Calculated properties

the gas-phase reaction AlCl2(OiPr) → AlHCl2 + Me2CO / ωB97M-V//PBE0-D3(BJ) (remark: not checked against measurements) / reaction enthalpy at 298 K 175.8 kJ/mol / Gibbs energy of reaction at 298 K and 1 bar 123 kJ/mol / Gibbs energy of reaction at 500 K and 1 bar 85 kJ/mol / Gibbs energy of reaction at 700 K and 1 bar 48 kJ/mol
a-In–Ga–Zn–O with cation ratio In:Ga:Zn = 3:1:1, O atom (neighbours Zn at 1.91 Å (which has 4 O), Zn at 2.03 Å (5 O), In at 2.16 Å (6 O), Zn at 2.28 Å (5 O)), non-defective cell, melt-quench realization 1, spectrum broadened by 1 eV, photon energies calibrated using the experimental ZnO peak / LAK with a full core hole on r²SCAN geometries (remark: such values missed their lab check; a learned potential made the glass) / onset of the O K-edge absorption (where the cross-section reaches 0.25 Mb) 531.72 eV / centroid of the O K-edge absorption (over 528 to 548 eV) 538.35 eV / peak energy of the O K-edge absorption (1st of 4 peaks) 534.1 eV / peak energy of the O K-edge absorption (2nd of 4 peaks) 537.7 eV / peak energy of the O K-edge absorption (3rd of 4 peaks) 540.6 eV / peak energy of the O K-edge absorption (4th of 4 peaks) 546.1 eV
polar orthorhombic (Pca21) ZrO2, (101) film at +3% biaxial strain / HSE06 on r²SCAN+rVV10 geometries (remark: not checked against measurements) / calculated band gap 5.42 eV
gaseous LiH / PBE0-D3(BJ) / Li-H distance (centre to ligand) 1.600 Å / intrinsic atomic orbital charge on the central Li 0.62 e / Bader charge on the central Li 0.89 e
bare W(110) surface, C atom (in C6H18N3Ti; bonded to 3 H and N; one of 6 alike) of the adsorbed product of the step Ti(NMe2)4 → Ti(NMe2)3* + NMe2*, 0.88 nm⁻² coverage / r²SCAN ΔSCF on r²SCAN+rVV10 geometries (remark: its lab check passed, but had no case like this; the product may have lower forms) / core-level C 1s binding energy (from the Fermi level, calibrated to one measured line) 285.27 eV
monoclinic hafnium oxide, substitutional N impurity at the O site neighboring an interstitial F atom, charge -1, spin 1/2, on the O site with 3 Hf at a mean 2.08 Å, about C1 symmetry, nucleus: Hf with 6 O at 2.07 to 2.31 Å, 1 N at 2.10 Å and 1 F at 2.25 Å, 2.1 Å from the atom with the most spin / DD-PBE0 on HSE06 geometries (remark: this charge is never the stable one; the isotropic part lacks core polarization) / isotropic ¹⁷⁷Hf hyperfine coupling a 4.22 MHz / axial ¹⁷⁷Hf hyperfine coupling b (A∥ = a + 2b) 2.34 MHz
amorphous In-Ga-Zn oxide (In:Ga:Zn = 1:1:4), O atom (bonded to 1 In and 3 Zn; 3.23 Å from the defect) at interstitial H (charge +1; as a hydroxyl; nearest metals Zn at 2.3 Å, Ga at 2.5 Å, Zn at 2.5 Å, In at 2.6 Å and Zn at 2.9 Å) / LAK on r²SCAN geometries (remark: such values missed their lab check; a learned potential made the glass; includes a lasting rearrangement of the glass) / quadrupole coupling C_Q of ¹⁷O 1.35 MHz
α-AlF3(01-12) carrying one AlF3 adspecies, reaction Al(SCH3)2* + F* → AlF(SCH3)2(g) at the added Al atom (originally bonded to 5 F), A = 1.92 nm² per surface cell / ωB97M-V//r²SCAN+rVV10 (remark: not checked against measurements) / desorption energy of the etch product 3.72 eV
gas-phase reaction Ru(C2H5)Cp(CO) + Si(NH2)4 → RuH(NHSi(NH2)3)(C2H5)Cp(CO), second reactant: a molecular model of an amino group; surface modeled: silicon nitride / ωB97X-D3(BJ) / activation entropy at 298 K and 1 bar (from separated reactants, singlet path) -177.7 J/(mol K) / zero-point contribution to the activation enthalpy (from separated reactants, singlet path) -2.0 kJ/mol
fcc Ag symmetric tilt Σ5 (310)/[001] GB with Te solute, area per solute atom of 1.07 nm² / RPBE (remark: the same calculation in r2SCAN missed its lab check) / segregation energy from a substitutional site in bulk Ag (negative if bound) (most stable site) -0.47 eV
initially bare diamond(100), with symmetric dimers (2×1), after adsorbing 4.0 F per nm², reaction HF(g) → F(surface) + 1/2 H2(g), 1.01 nm² cell / r²SCAN+rVV10 (remark: this method missed its lab check on metals; r2SCAN+rVV10's magnetism here may be an artefact) / mean reaction energy (from zero up to this coverage) -1.16 eV
Si3N4, recoiling Si atom, β-Si3N4 structure, bonded to 4 N, 182-atom cell at 0 K, kicked about 3° off [10-10], 51° from pointing at a bonded neighbour, on a line that passes 1.1 Å from the Si atom 2.8 Å ahead / r²SCAN molecular dynamics / farthest excursion of the struck atom (after a recoil of 11.9 eV) 1.13 Å / farthest excursion of the struck atom (after a recoil of 14.3 eV) 1.38 Å / farthest excursion of the struck atom (after a recoil of 17.2 eV) 1.87 Å / farthest excursion of the struck atom (after a recoil of 20.6 eV) 2.13 Å / farthest excursion of the struck atom (after a recoil of 24.8 eV) 2.36 Å / farthest excursion of the struck atom (after a recoil of 29.7 eV) 2.67 Å